{"compound": "MeSO3H adsorbed on dried amorphous SiO2, with strained, exposed Si and 1.4 free OH per nm²", "system": "coverage 0.69 per nm², reacted: split into CH3SO3 (on Si) and H (on O), 1 O-H bond opened", "method": "HSE06-D3//r2SCAN+rVV10", "remark": "the same calculation in r2SCAN+rVV10 missed its lab check; one small patch, and a learned potential made the glass; the surface is metastable, as it has a lower form; other products may be lower", "adsorption energy of the reacted state relative to the gas-phase molecule (negative if exothermic) [eV]": -3.16}
{"compound": "Zr(NEtMe)4 adsorbed on amorphous InGaZnO4 with 6.9 OH per nm²", "system": "coverage 0.43 per nm², reacted: ZrC12H33N4 (with H from the surface, on Ga and O)", "method": "rev-vdW-DF2//r2SCAN+rVV10", "remark": "not checked against measurements; one small patch, and a learned potential made the glass; the surface is metastable, as it has a lower form; other products may be lower", "adsorption energy of the reacted state relative to the gas-phase molecule (negative if exothermic) [eV]": -3.35}
{"compound": "InMe3 adsorbed on Si(100)-(2×1), with one H on each dimer atom", "system": "coverage 0.85 per nm², reacted: split into InCH3 (on Si) and 2 × CH3 (on Si), 2 In-C bonds opened", "method": "RPBE-D3//r2SCAN+rVV10", "remark": "not checked against measurements; other products may be lower", "adsorption energy of the reacted state relative to the gas-phase molecule (negative if exothermic) [eV]": -1.38}
{"compound": "acetylacetone (enol) adsorbed on fluorinated bixbyite In2O3(111), with 3.4 bridging F per nm²", "system": "coverage 0.56 per nm², reacted: split into C5H7O2 (on In) and H (on O), 1 O-H bond opened", "method": "HSE06-D3//r2SCAN+rVV10", "remark": "not checked against measurements; other products may be lower", "adsorption energy of the reacted state relative to the gas-phase molecule (negative if exothermic) [eV]": -1.86}
{"compound": "ZrCl4 on Ge(100)(2×1) with a single OH and a single H on each dimer, the OH groups aligned on one side of the row", "system": "coverage 0.78 per nm², reacted: split into ZrOHCl3 (with OH from the surface, on O) and Cl (on Ge), 1 Zr-Cl bond opened", "method": "r2SCAN+rVV10", "remark": "not checked against measurements; other products may be lower", "adsorption energy of the reacted state relative to the gas-phase molecule (negative if exothermic) [eV]": -1.70}
{"compound": "SOCl2/a-HfO2 with 6.7 surface OH groups per nm²", "system": "coverage 0.84 per nm², reacted: split into SO2Cl (with O from the surface, on Hf) and Cl (on Hf), 1 S-Cl bond opened", "method": "ωB97M-V//r2SCAN+rVV10", "remark": "not checked against measurements; one small patch, and a learned potential made the glass; other products may be lower", "adsorption energy of the reacted state relative to the gas-phase molecule (negative if exothermic) [eV]": -1.97}
{"compound": "Ru(0001) with adsorbed AsH3 and no other surface species or termination layer", "system": "coverage 0.99 per nm², reacted: split into As (on Ru) and 3 × H (on Ru), 3 As-H bonds opened", "method": "rev-vdW-DF2", "remark": "the same calculation in r2SCAN+rVV10 missed its lab check; other products may be lower", "adsorption energy of the reacted state relative to the gas-phase molecule (negative if exothermic) [eV]": -4.29}
{"compound": "AlMe3 adsorbed on fluorinated β-Ga2O3(010), with 2.9 terminal F and 8.7 bridging F per nm²", "system": "coverage 0.73 per nm², reacted: split into AlC2H6 (on F) and CH3 (on Ga), 1 Al-C bond opened", "method": "r2SCAN+rVV10", "remark": "not checked against measurements; counts from the monomer, though the vapour can be largely dimers; the surface is metastable, as it has a lower form; other products may be lower", "adsorption energy of the reacted state relative to the gas-phase molecule (negative if exothermic) [eV]": -3.66}